Calculated properties

C₇H₁₁NO₄ (space group P2₁) by r2SCAN+rVV10 => C 2p electron count per atom (filled states) 2.6, normalized first moment of the occupied C 2p projected density of states about the VBM -5.06 eV, H 1s electron count per atom (filled states) 0.6, normalized first moment of the occupied H 1s projected density of states about the VBM -5.32 eV, O 2p electron count per atom (filled states) 4.7, normalized first moment of the occupied O 2p projected density of states about the VBM -3.42 eV
barium indium germanide BaIn₂Ge (space group Cmcm) by r2SCAN => absolute value of the nuclear quadrupole coupling constant of germanium 13.5 MHz, maximum germanium nuclear quadrupole resonance (NQR) frequency 2.24 MHz
lanthanum bismuth oxide La₂Bi₂O₇ (space group P2₁) by r2SCAN + SOC => valence-band spin-splitting energy 18 meV, conduction-electron spin splitting 0.00 meV, spin-splitting parameter α of the conduction band 0.06 eV Å
Li3Tb2YS6 (space group C2/m) by r2SCAN => electron effective mass 0.48 m₀
BiAuOTe (space group P4/nmm) by r2SCAN => O 2p electron count per atom (filled states) 4.9, normalized first moment of the occupied O 2p projected density of states about the VBM -4.58 eV, Te 5s electron count per atom (filled states) 1.9, normalized first moment of the occupied Te 5s projected density of states about the VBM -11.47 eV, Te 5p electron count per atom (filled states) 4.5, normalized first moment of the occupied Te 5p projected density of states about the VBM -2.91 eV
rubidium vanadium iodide Rb₂VI₅ (space group Cm) by r2SCAN+U+rVV10 => hole effective mass along the b axis 0.54 m₀, mh* (∥ a) 1.6 m₀
La-Cu-Ag compound La₂CuAg₂ (space group Amm2) by r2SCAN => energy width ΔE of the hyperbolic window 0.00 eV, mean interband ε″ (800–2500 nm) 46
Y2ZnTiO6 (space group R3) by r2SCAN => calculated Eg 3.8 eV